## the aqueous cleavage of the Si-O bond of SiF3-OSi(OH)3 (a cluster model of SiO2) by HF with acetic acid, 3 further explicit waters, etchant at 1 mol/L, its parts already together, associative path
B3LYP-D4/C-PCM results
remark: this method missed its lab check
Gibbs energy rise at 25 °C (between the two points that set ωB97M-V's barrier): 10.6 kJ/mol

## the aqueous cleavage of the Al-N bond of [Al(OH)3-NH2]⁻ (a cluster model of AlN in an alkali) by HF, 3 further explicit waters, etchant at 1 mol/L, a path on which the metal first binds the new group
B3LYP-D4/C-PCM results
remark: this method missed its lab check; the metal has fewer neighbors than in many solids, so may react far more easily than its film; the metal may hold too few waters; ωB97M-V's barriers on metals are below measured ones
Gibbs energy rise at 25 °C (between the two points that set ωB97M-V's barrier): 12.1 kJ/mol

## the aqueous oxidation of the Ge-H bond of Ge(GeH3)2F-H (a cluster model of germanium) by peracetic acid, 3 further explicit waters, etchant at 1 mol/L, multistep oxidation
B3LYP-D4/C-PCM results
remark: this method missed its lab check; B3LYP-D4 and ωB97M-V disagree, so the saddle may be misplaced; ωB97M-V's barriers for Ge and SiGe are far above those from measured etch rates
Gibbs energy rise at 25 °C (between the two points that set ωB97M-V's barrier): 85.5 kJ/mol

## aqueous-phase Si–C bond cleavage by H2O in SiF<sub>3</sub>-CH(SiH<sub>3</sub>)<sub>2</sub> (SiC or SiCO cluster model), +3 explicit H2O, pure H2O, associative
B3LYP-D4/C-PCM results
remark: this method missed its lab check
Gibbs energy rise at 25 °C (between the two points that set ωB97M-V's barrier): 163.8 kJ/mol

## aqueous oxidation of the Si-Si bond of Si(OSiH3)(SiH3)2-SiH3 (a cluster model of silicon under its native oxide) by HO2⁻, multistep oxidation in 1 M etchant with 3 extra explicit solvent waters
B3LYP-D4/C-PCM results
remark: this method missed its lab check; rough, as its top isn't a saddle
Gibbs energy rise at 25 °C (between the two points that set ωB97M-V's barrier): 20.6 kJ/mol

## aqueous cleavage of the Si-B bond of Si(OH)3-BH3⁻ (a cluster model of boron-doped silicon) by OH⁻, reactants plus 3 explicit H2O, etchant conc. 1 M, dissociative mechanism
B3LYP-D4/C-PCM results
remark: this method missed its lab check; continuum solvation is poor at so high a charge
Gibbs energy rise at 25 °C (between the two points that set ωB97M-V's barrier): 133.1 kJ/mol

## nucleophilic cleavage by F⁻ of the Si–N bond in the Si(NH<sub>2</sub>)<sub>3</sub>-NHSiF<sub>3</sub> cluster model of Si3N4 in aqueous media, 3 extra explicit H2O, [etchant] = 1 M, associative pathway
B3LYP-D4/C-PCM results
remark: this method missed its lab check; ωB97M-V's Si-N barriers are far below those from measured etch rates
Gibbs energy rise at 25 °C (between the two points that set ωB97M-V's barrier): 86.9 kJ/mol

## aqueous cleavage of the B-O bond of B(OH)2-OSi(OH)3 (a cluster model of borosilicate glass) by water (helped by NH4⁺), 3 extra explicit H2O, [etchant] = 1 M, associative pathway
B3LYP-D4/C-PCM results
remark: this method missed its lab check
Gibbs energy rise at 25 °C (between the two points that set ωB97M-V's barrier): 56.1 kJ/mol

## reaction of water with SiH(SiH<sub>3</sub>)<sub>2</sub>-Br (a cluster model for silicon previously etched with a halogen) that breaks the Si-Br bond in aqueous solution, +3 explicit H2O, pure H2O, associative
B3LYP-D4/C-PCM results
remark: this method missed its lab check; rough, as its top isn't a saddle
Gibbs energy rise at 25 °C (between the two points that set ωB97M-V's barrier): 26.6 kJ/mol

## Ge-H oxidation in GeH(SiH<sub>3</sub>)<sub>2</sub>-H (SiGe model cluster) by CH3COOOH(aq), microsolvated by 3 additional waters, 1 mol/L etchant, concerted oxidation
B3LYP-D4/C-PCM results
remark: this method missed its lab check; B3LYP-D4 and ωB97M-V disagree, so the saddle may be misplaced; ωB97M-V's barriers for Ge and SiGe are far above those from measured etch rates
Gibbs energy rise at 25 °C (between the two points that set ωB97M-V's barrier): 91.3 kJ/mol

## aqueous Al(OH)F(H<sub>2</sub>O)-OAl(OH)<sub>2</sub>(H<sub>2</sub>O) + OH⁻ reaction (Al–O cleavage, Al<sub>2</sub>O<sub>3</sub> cluster model), 3 additional explicit water molecules, 1 M etchant, hydrolysis
B3LYP-D4/C-PCM results
remark: this method missed its lab check; the metal has fewer neighbors than in many solids, so may react far more easily than its film; the metal may hold too few waters; ωB97M-V's barriers on metals are below measured ones; forms with a further bridge, which can be much lower, were left out
Gibbs energy rise at 25 °C (between the two points that set ωB97M-V's barrier): 36.0 kJ/mol

## Si–O bond-breaking reaction of the SiO<sub>2</sub> model cluster SiF<sub>3</sub>-OSiH<sub>3</sub> with HF and AcOH in water, 3 extra explicit H2O, [preassociated etchant] = 1 M, associative mechanism
B3LYP-D4/C-PCM results
remark: this method missed its lab check
Gibbs energy rise at 25 °C (between the two points that set ωB97M-V's barrier): 28.7 kJ/mol

## Si–Si bond oxidation in Si(SiH<sub>3</sub>)<sub>2</sub>(OH)-SiH<sub>3</sub> (Si cluster model) by aqueous HO<sub>2</sub>⁻, multistep oxidation in 1 M etchant with 2 extra explicit solvent waters
B3LYP-D4/C-PCM results
remark: this method missed its lab check
Gibbs energy rise at 25 °C (between the two points that set ωB97M-V's barrier): 38.0 kJ/mol

## aqueous cleavage of the Si-Br bond of Si(SiH3)3-Br (a cluster model of silicon after a halogen's etch) by water (helped by F⁻), 3 extra explicit H2O, [etchant] = 1 M, associative pathway
B3LYP-D4/C-PCM results
remark: this method missed its lab check; rough, as its top isn't a saddle
Gibbs energy rise at 25 °C (between the two points that set ωB97M-V's barrier): 36.6 kJ/mol

## In–Sb bond cleavage in In(OH)<sub>2</sub>(H<sub>2</sub>O)-SbH<sub>2</sub> (a cluster model of InSb) by H<sub>3</sub>PO<sub>4</sub> in aqueous solution, 3 added explicit waters, c(etchant) = 1 mol/L, via initial addition of the new group to the metal
B3LYP-D4/C-PCM results
remark: this method missed its lab check; the metal has fewer neighbors than in many solids, so may react far more easily than its film; the metal may hold too few waters; ωB97M-V's barriers on metals are below measured ones
Gibbs energy rise at 25 °C (between the two points that set ωB97M-V's barrier): 124.0 kJ/mol

## aqueous cleavage of the Al-O bond of Al(OH)2(H2O)-OSi(OH)3 (a cluster model of a silicate of Al) by oxalic acid, 3 added explicit waters, c(etchant) = 1 mol/L, via initial addition of the new group to the metal
B3LYP-D4/C-PCM results
remark: this method missed its lab check; the metal has fewer neighbors than in many solids, so may react far more easily than its film; the metal may hold too few waters; ωB97M-V's barriers on metals are below measured ones; forms with a further bridge, which can be much lower, were left out
Gibbs energy rise at 25 °C (between the two points that set ωB97M-V's barrier): 60.3 kJ/mol

## aqueous Si–Si hydrolysis of the silicon model cluster Si(OH)<sub>3</sub>–SiH<sub>3</sub>, +3 explicit H2O, pure H2O, associative
B3LYP-D4/C-PCM results
remark: this method missed its lab check
Gibbs energy rise at 25 °C (between the two points that set ωB97M-V's barrier): 107.5 kJ/mol

## the aqueous cleavage of the Si-N bond of SiH(OH)2-NHSiH3 (a cluster model of silicon nitride) by acid hydrolysis with H3O⁺, 3 further explicit waters, etchant at 1 mol/L, associative path
B3LYP-D4/C-PCM results
remark: this method missed its lab check; the vibrations don't confirm a saddle; ωB97M-V's Si-N barriers are far below those from measured etch rates
Gibbs energy rise at 25 °C (between the two points that set ωB97M-V's barrier): 40.7 kJ/mol

## Si-N bond scission by aqueous HF in Si(NH<sub>2</sub>)<sub>2</sub>(OH)-NH<sub>2</sub> (a model cluster for Si3N4), 3 extra explicit H2O, [etchant] = 1 M, associative pathway
B3LYP-D4/C-PCM results
remark: this method missed its lab check; ωB97M-V's Si-N barriers are far below those from measured etch rates
Gibbs energy rise at 25 °C (between the two points that set ωB97M-V's barrier): 34.4 kJ/mol

## aqueous Si-Si bond oxidation with H<sub>2</sub>O<sub>2</sub> as the oxidant in the Si(SiH<sub>3</sub>)(SnH<sub>3</sub>)(OH)-SiH<sub>3</sub> cluster used to model SiGeSn, microsolvated by 3 additional waters, 1 mol/L etchant, concerted oxidation
B3LYP-D4/C-PCM results
remark: this method missed its lab check; a lower path may exist
Gibbs energy rise at 25 °C (between the two points that set ωB97M-V's barrier): 118.4 kJ/mol

## Hf–O bond cleavage by F⁻ in the hafnium silicate cluster model Hf(OH)<sub>3</sub>-OSi(OH)<sub>3</sub> in aqueous solution, 3 added explicit waters, c(etchant) = 1 mol/L, via initial addition of the new group to the metal
B3LYP-D4/C-PCM results
remark: this method missed its lab check; the metal has fewer neighbors than in many solids, so may react far more easily than its film; the metal may hold too few waters; ωB97M-V's barriers on metals are below measured ones; forms with a further bridge, which can be much lower, were left out
Gibbs energy rise at 25 °C (between the two points that set ωB97M-V's barrier): 44.5 kJ/mol

## Zr–O bond cleavage in Zr(OH)<sub>3</sub>-OZr(OH)<sub>3</sub> (a cluster model of ZrO<sub>2</sub>) by aqueous NH<sub>2</sub>OH attacking through its O atom, 1 M etchant, +3 explicit H2O, direct reaction, no adduct formed
B3LYP-D4/C-PCM results
remark: this method missed its lab check; the metal has fewer neighbors than in many solids, so may react far more easily than its film; the metal may hold too few waters; ωB97M-V's barriers on metals are below measured ones; forms with a further bridge, which can be much lower, were left out
Gibbs energy rise at 25 °C (between the two points that set ωB97M-V's barrier): 50.5 kJ/mol

## H<sub>3</sub>PO<sub>4</sub> pathway for Si–N cleavage of the SiO_xN_y model cluster Si(OSiH<sub>3</sub>)<sub>2</sub>(NH<sub>2</sub>)-NHSiH<sub>3</sub> in water, 3 extra explicit H2O, [etchant] = 1 M, associative pathway
B3LYP-D4/C-PCM results
remark: this method missed its lab check; probably overstates the barrier, as another protonated group would leave first; ωB97M-V's Si-N barriers are far below those from measured etch rates
Gibbs energy rise at 25 °C (between the two points that set ωB97M-V's barrier): 19.6 kJ/mol

## reaction of Si(OH)<sub>2</sub>F–OSiH<sub>3</sub> (model compound for SiO<sub>2</sub>) with H<sub>3</sub>PO<sub>4</sub> and the H<sub>3</sub>O⁺ ion that cleaves the Si–O linkage in water, 3 extra explicit H2O, [preassociated etchant] = 1 M, associative mechanism
B3LYP-D4/C-PCM results
remark: this method missed its lab check
Gibbs energy rise at 25 °C (between the two points that set ωB97M-V's barrier): 54.6 kJ/mol